We ran DD-RSH-CAM on the point defect Au(Ga) in ordered Ga₀.₈₇₅Al₀.₁₂₅As in F4̄3m (ordered alloy, Wyckoff position 4a, coordinated by 4 As at an average distance of 2.46 Å) (remark: this charge state isn't settled) and found that its distance from the Au atom to its nearest neighbour, As (charge -2) is 2.46 Å and its displacement of the Au atom from the lattice site (charge -2) is 0.05 Å.